First-principles data

## gaseous TeO2Br, name: bromodioxotellurium
CCSD(T)//ωB97X-D3(BJ) results
remark: not checked against measurements
IE_v: 10.79 eV
adiabatic ionisation potential (AIP) for forming the rearranged cation: 9.48 eV
VEA: 4.14 eV
adiabatic EA: 4.47 eV
anion VDE: 4.63 eV

## gaseous Si(CH2SiMe3)F3, name: trifluoro(trimethylsilylmethyl)silane
ωB97X-D3(BJ) results
Hirshfeld (stockholder) charge of the central Si: 0.57 e
Hirshfeld charge on the trimethylsilylmethyl ligand: 0.00 e
Hirshfeld charge on each F atom: -0.20 e

## decomposition of adsorbed CNH to adsorbed NH and adsorbed atomic carbon on the Rh(111) surface
r²SCAN+rVV10//rev-vdW-DF2 results
remark: not checked against measurements; the slab's lower magnetic state isn't used
reaction energy for separately adsorbed reactants and products: -0.54 eV

## gaseous SnCl2I2, name: dichlorodiiodotin
ωB97M-V//ωB97X-D3(BJ) results
remark: not checked against measurements; probably a little low, as the bonds to iodine come out too short
VEA: 1.55 eV
anion VDE: 3.42 eV